At the r2SCAN+rVV10 level, a wurtzite Zn$_{0.67}$Mg$_{0.33}$O(0001) film sandwiched between N-terminated NbN(111) electrodes under short-circuit conditions (single-domain ordered alloy film of 8 cation planes, less abundant cation in zigzag chains, atomically sharp contacts to rock-salt NbN strained to the film, first plane at the interface P points away from) (remark: not checked against measurements; an electrode reconstructed) shows a mean QTAIM charge of the cations in cation plane 1 of 1.40 e, a mean QTAIM charge of the cations in cation plane 2 of 1.40 e, a mean QTAIM charge of the cations in cation plane 3 of 1.41 e, a mean QTAIM charge of the cations in cation plane 4 of 1.41 e, a mean QTAIM charge of the cations in cation plane 5 of 1.41 e and a mean QTAIM charge of the cations in cation plane 6 of 1.41 e.
At the r2SCAN+rVV10 level, an MFM capacitor at V = 0 (film: Pca21 Hf$_{0.5}$Zr$_{0.5}$O$_{2}$ (001), both electrodes: TiN (111) with Ti termination) (8 cation planes thick, ordered alloy, rock-salt TiN strained to fit the film, abrupt single-domain model, polarization counted from cubic fluorite, with 1 O added for each outermost cation at its top interface, polarized toward the top interface, planes counted from the interface that the polarization points away from) (remark: not checked against measurements) shows a mean QTAIM charge of the cations in cation plane 1 of 2.18 e, a mean QTAIM charge of the cations in cation plane 2 of 2.67 e, a mean QTAIM charge of the cations in cation plane 3 of 2.67 e, a mean QTAIM charge of the cations in cation plane 4 of 2.67 e, a mean QTAIM charge of the cations in cation plane 5 of 2.67 e and a mean QTAIM charge of the cations in cation plane 6 of 2.67 e.
At the r2SCAN+rVV10 level, a wurtzite Al$_{0.67}$Sc$_{0.33}$N(0001) film sandwiched between Al-terminated CoAl(001) electrodes under short-circuit conditions (8 cation planes thick, ordered alloy with zigzag chains of the rarer cation, CsCl-type CoAl strained to fit the film, abrupt single-domain model, planes counted from the interface that the polarization points away from) (remark: not checked against measurements) shows a mean QTAIM charge of the cations in cation plane 1 of 2.21 e, a mean QTAIM charge of the cations in cation plane 2 of 2.23 e, a mean QTAIM charge of the cations in cation plane 3 of 2.23 e, a mean QTAIM charge of the cations in cation plane 4 of 2.23 e, a mean QTAIM charge of the cations in cation plane 5 of 2.23 e and a mean QTAIM charge of the cations in cation plane 6 of 2.23 e.
According to r2SCAN+rVV10, a parallel-plate capacitor of wurtzite-type AlN(0001) with both Cu(110) plates grounded (8 cation layers thick, fcc Cu strained to match the film, abrupt interfaces, single domain, layers numbered along the polarization direction) (remark: not checked against measurements) has a mean QTAIM charge of the cations in cation plane 1 of 2.41 e, a mean QTAIM charge of the cations in cation plane 2 of 2.41 e, a mean QTAIM charge of the cations in cation plane 3 of 2.41 e, a mean QTAIM charge of the cations in cation plane 4 of 2.41 e, a mean QTAIM charge of the cations in cation plane 5 of 2.41 e and a mean QTAIM charge of the cations in cation plane 6 of 2.41 e.
According to r2SCAN+rVV10, an MFM capacitor at V = 0 (film: Pca21 HfO$_{2}$ (001), both electrodes: MoN (0001) with N termination) (8 cation planes thick, NiAs-type MoN strained to fit the film, abrupt single-domain model, polarization counted from cubic fluorite, polarity named as it started, planes counted from the interface that the polarization points away from) (remark: not checked against measurements; the electrode is strained by up to 5.7%; the film didn't stay uniform, so its phase and any polarization are only the starting ones; an electrode reconstructed) has a mean QTAIM charge of the cations in cation plane 1 of 2.62 e, a mean QTAIM charge of the cations in cation plane 2 of 2.65 e, a mean QTAIM charge of the cations in cation plane 3 of 2.66 e, a mean QTAIM charge of the cations in cation plane 4 of 2.66 e, a mean QTAIM charge of the cations in cation plane 5 of 2.66 e and a mean QTAIM charge of the cations in cation plane 6 of 2.66 e.
According to r2SCAN+rVV10, a parallel-plate capacitor of wurtzite-type AlN(0001) with both Al(110) plates grounded (8 cation layers thick, fcc Al strained to match the film, abrupt interfaces, single domain, layers numbered along the polarization direction) (remark: not checked against measurements) has a mean QTAIM charge of the cations in cation plane 1 of 2.39 e, a mean QTAIM charge of the cations in cation plane 2 of 2.40 e, a mean QTAIM charge of the cations in cation plane 3 of 2.40 e, a mean QTAIM charge of the cations in cation plane 4 of 2.40 e, a mean QTAIM charge of the cations in cation plane 5 of 2.40 e and a mean QTAIM charge of the cations in cation plane 6 of 2.40 e.
According to r2SCAN+rVV10, tetragonal (P4mm) PbTiO$_{3}$(001) sandwiched between SrO-terminated SrMoO$_{3}$(001) electrodes under short-circuit conditions (17 cation planes thick, ending in TiO2, cubic perovskite SrMoO3 strained to fit the film, abrupt single-domain model, planes counted from the interface that the polarization points away from) (remark: not checked against measurements) has a mean QTAIM charge of the cations in cation plane 1 of 2.30 e, a mean QTAIM charge of the cations in cation plane 2 of 1.43 e, a mean QTAIM charge of the cations in cation plane 3 of 2.31 e, a mean QTAIM charge of the cations in cation plane 4 of 1.43 e, a mean QTAIM charge of the cations in cation plane 5 of 2.31 e and a mean QTAIM charge of the cations in cation plane 6 of 1.43 e.
At the r2SCAN+rVV10 level, a parallel-plate capacitor of wurtzite-type Al$_{0.67}$Sc$_{0.33}$N(0001) with both Pt(111) plates grounded (8 cation planes thick, ordered alloy with zigzag chains of the rarer cation, at -1% biaxial strain, fcc Pt strained to fit the film, abrupt single-domain model, planes counted from the interface that the polarization points away from) (remark: not checked against measurements) shows a mean QTAIM charge of the cations in cation plane 1 of 2.23 e, a mean QTAIM charge of the cations in cation plane 2 of 2.22 e, a mean QTAIM charge of the cations in cation plane 3 of 2.22 e, a mean QTAIM charge of the cations in cation plane 4 of 2.23 e, a mean QTAIM charge of the cations in cation plane 5 of 2.23 e and a mean QTAIM charge of the cations in cation plane 6 of 2.23 e.
According to r2SCAN+rVV10, a shorted capacitor of polar (Pca21) Hf0.5Zr0.5O2 (001) between Mo(110) electrodes (8 cation planes thick, ordered alloy, bcc Mo strained to fit the film, abrupt single-domain model, polarization counted from cubic fluorite, with 1/2 O removed and 1/2 N added for each outermost cation at its top interface, polarized away from the top interface, planes counted from the interface that the polarization points away from) (remark: not checked against measurements) has a mean QTAIM charge of the cations in cation plane 1 of 2.43 e, a mean QTAIM charge of the cations in cation plane 2 of 2.67 e, a mean QTAIM charge of the cations in cation plane 3 of 2.67 e, a mean QTAIM charge of the cations in cation plane 4 of 2.67 e, a mean QTAIM charge of the cations in cation plane 5 of 2.67 e and a mean QTAIM charge of the cations in cation plane 6 of 2.67 e.
According to r2SCAN+rVV10, tetragonal (P4mm) BaTiO$_{3}$(001) sandwiched between SrO-terminated SrRuO$_{3}$(001) electrodes under short-circuit conditions (17 cation layers, TiO$_{2}$-terminated, -2% biaxial strain, cubic perovskite SrRuO$_{3}$ strained to match the film, abrupt interfaces, single domain, layers numbered from the interface the polarization points away from) (remark: not checked against measurements) has a mean QTAIM charge of the cations in cation plane 1 of 2.30 e, a mean QTAIM charge of the cations in cation plane 2 of 1.56 e, a mean QTAIM charge of the cations in cation plane 3 of 2.29 e, a mean QTAIM charge of the cations in cation plane 4 of 1.56 e, a mean QTAIM charge of the cations in cation plane 5 of 2.29 e and a mean QTAIM charge of the cations in cation plane 6 of 1.56 e.
According to r2SCAN+rVV10, (001)-oriented m-ZrO$_{2}$ (P21/c) between two ruthenium (0001) electrodes shorted to each other (8 cation planes thick, clamped to the polar phase's lattice, twofold axis a along the polar phase's long axis, hcp Ru strained to fit the film, abrupt single-domain model, planes counted from an interface, mean of both sides) (remark: not checked against measurements; the electrode is strained by up to 5.5%) has a mean QTAIM charge of the cations in cation plane 1 of 2.49 e, a mean QTAIM charge of the cations in cation plane 2 of 2.67 e, a mean QTAIM charge of the cations in cation plane 3 of 2.67 e and a mean QTAIM charge of the cations in cation plane 4 of 2.67 e.
At the r2SCAN+rVV10 level, a parallel-plate capacitor of wurtzite-type ZnO(0001) with both Au(111) plates grounded (8 cation layers thick, fcc Au strained to match the film, abrupt interfaces, single domain, layers numbered along the polarization direction) (remark: not checked against measurements; an electrode reconstructed) shows a mean QTAIM charge of the cations in cation plane 1 of 1.26 e, a mean QTAIM charge of the cations in cation plane 2 of 1.27 e, a mean QTAIM charge of the cations in cation plane 3 of 1.27 e, a mean QTAIM charge of the cations in cation plane 4 of 1.27 e, a mean QTAIM charge of the cations in cation plane 5 of 1.27 e and a mean QTAIM charge of the cations in cation plane 6 of 1.27 e.
According to r2SCAN+rVV10, a shorted capacitor of polar (Pca21) Hf0.5Zr0.5O2 (001) between W(110) electrodes (8 cation planes thick, ordered alloy, bcc W strained to fit the film, abrupt single-domain model, polarization counted from cubic fluorite, with 1 O removed for each outermost cation at its top interface, polarized toward the top interface, planes counted from the interface that the polarization points away from) (remark: not checked against measurements) has a mean QTAIM charge of the cations in cation plane 1 of 2.42 e, a mean QTAIM charge of the cations in cation plane 2 of 2.67 e, a mean QTAIM charge of the cations in cation plane 3 of 2.67 e, a mean QTAIM charge of the cations in cation plane 4 of 2.67 e, a mean QTAIM charge of the cations in cation plane 5 of 2.67 e and a mean QTAIM charge of the cations in cation plane 6 of 2.67 e.
At the r2SCAN+rVV10 level, a shorted capacitor of wurtzite Al0.67Sc0.33N (0001) between Al(111) electrodes (8 cation planes thick, ordered alloy with zigzag chains of the rarer cation, fcc Al strained to fit the film, abrupt single-domain model, with 1/3 N added for each outermost cation at its top interface, polarized toward the top interface, planes counted from the interface that the polarization points away from) (remark: not checked against measurements; an electrode reconstructed) shows a mean QTAIM charge of the cations in cation plane 1 of 2.22 e, a mean QTAIM charge of the cations in cation plane 2 of 2.23 e, a mean QTAIM charge of the cations in cation plane 3 of 2.22 e, a mean QTAIM charge of the cations in cation plane 4 of 2.23 e, a mean QTAIM charge of the cations in cation plane 5 of 2.23 e and a mean QTAIM charge of the cations in cation plane 6 of 2.23 e.
At the r2SCAN+rVV10 level, a short-circuited Ru(0001)/Hf$_{0.5}$Zr$_{0.5}$O$_{2}$(111)/Ru(0001) capacitor with a polar Pca2_1 film (6 cation planes thick, ordered alloy, hcp Ru strained to fit the film, abrupt single-domain model, polarization counted from cubic fluorite, with Al in place of all the outermost cations and 1/2 O removed for each outermost cation at its top interface, polarized away from the top interface, planes counted from the interface that the polarization points away from) (remark: not checked against measurements) shows a mean QTAIM charge of the cations in cation plane 1 of 2.44 e, a mean QTAIM charge of the cations in cation plane 2 of 2.67 e, a mean QTAIM charge of the cations in cation plane 3 of 2.67 e, a mean QTAIM charge of the cations in cation plane 4 of 2.67 e, a mean QTAIM charge of the cations in cation plane 5 of 2.67 e and a mean QTAIM charge of the cations in cation plane 6 of 2.52 e.
According to r2SCAN+rVV10, the Rh(001)/P4mm-BaTiO$_{3}$(001)/Rh(001) junction in short circuit (16 cation planes thick, ending in TiO2 below and BaO above, fcc Rh strained to fit the film, abrupt single-domain model, polarized toward the top interface, reached by spontaneous reversal from the opposite polarity, planes counted from the interface that the polarization points away from) (remark: not checked against measurements) has a mean QTAIM charge of the cations in cation plane 1 of 2.14 e, a mean QTAIM charge of the cations in cation plane 2 of 1.57 e, a mean QTAIM charge of the cations in cation plane 3 of 2.28 e, a mean QTAIM charge of the cations in cation plane 4 of 1.56 e, a mean QTAIM charge of the cations in cation plane 5 of 2.28 e and a mean QTAIM charge of the cations in cation plane 6 of 1.56 e.